Calculated properties

* amorphous InGaZnO4 of low density (5.24 g/cm³), Zn atom (neighbours O at 1.94, 2.05 and 2.09 Å; H at 1.54 Å; nearest metal Ga at 2.70 Å; 1.54 Å from the defect) at an O vacancy holding one H (charge -1; as H on metal; the missing O was bonded to 2 In and 2 Zn; nearest metals In at 1.7 Å, Zn at 1.8 Å, In at 2.1 Å, Zn at 2.3 Å and Ga at 3.4 Å): r2SCAN ΔSCF (remark: not checked against measurements; a learned potential made the glass; it may ionize in a larger cell; metals trap two of the electrons, and in HSE06 such forms are almost never as stable as charge +1; without the cell's charged background, about 0.2 eV higher per unit of positive charge) ΔE_B(Zn 2p) with respect to the pristine-film Zn average -0.53 eV